First-principles data

At the r2SCAN+U level, CaCr₂(P₂O₇)₂ in P1, No. 1 shows an electric field gradient Vzz at Ca of 2.83 ×10²¹ V/m², a ηQ(Ca) of 0.98, a magnitude of CQ(Ca) of 2.79 MHz and a highest Ca NQR frequency of 0.537 MHz.